Calculated properties

a slab model of the orthorhombic Pca21 ZrO2 (101) surface (free-standing, 8 cation layers) (polar c axis, F⁻ adsorption on the positive face and H⁺ adsorption on the negative face, 1 of each per 37 Å² surface cell) was studied in r2SCAN on r2SCAN+rVV10 geometries (remark: not checked against measurements; sensitive to the arrangement of H), where its vacuum level at the polarization's positive face minus that at its negative face equals 0.67 eV.
Within PBEsol on r2SCAN+rVV10 geometries, a slab model of the orthorhombic Pca21 Hf0.5Zr0.5O2 (001) surface (free-standing, 6 cation layers) (polar axis along c, alternating Hf/Zr layers, 3 F⁻ added to the positive face and 3 F substituted for O on the negative face per 1×2 cell (53 Å²)) (remark: not checked against measurements; it may have no barrier to the lower form; only metastable) is found to have a vacuum level at the polarization's positive face minus that at its negative face of -0.16 eV.
a slab model of the orthorhombic Pca21 HfO2 (011) surface (free-standing, 6 cation layers) (polarization along c, 1 OH⁻ adsorbed on the positive surface and 1 H⁺ on the negative surface per 37 Å² cell) was studied in r2SCAN+rVV10 (remark: not checked against measurements; sensitive to the arrangement of H), where its vacuum level at the polarization's positive face minus that at its negative face equals 1.18 eV and its change in ionisation energy from the bare film (from the bulk band edge, mean of both faces) equals 0.19 eV.
Within PBEsol on r2SCAN+rVV10 geometries, an unsupported (0001) nanosheet of 3 cation layers taken from the wurtzite polymorph of ZnO (P6_3mc) (2 each of F⁻ and H⁺ adsorbed on the positive and negative surfaces, respectively, per 2×2 cell of 36 Å²) (remark: not checked against measurements; sensitive to the arrangement of H) is found to have a vacuum level at the polarization's positive face minus that at its negative face of 1.84 eV.
an unsupported (0001) nanosheet of 2 cation layers taken from the wurtzite polymorph of GaN (P6_3mc) ((2×2) cell, OH⁻(ads) on the (+) face, H⁺(ads) on the (−) face, 3 of each per 35 Å²) was studied in LDA on r2SCAN+rVV10 geometries (remark: not checked against measurements; sensitive to the arrangement of H), where its vacuum level at the polarization's positive face minus that at its negative face equals 2.32 eV.